Simulation summary

bare (0001) face of ruthenium, reaction EtSH → SEt* + H* (by S-H scission; EtSH = ethanethiol), A = 1.01 nm² per cell by r2SCAN+rVV10 (remark: not checked against measurements) → reaction energy (from the separated reactants to the adsorbed products) -3.37 eV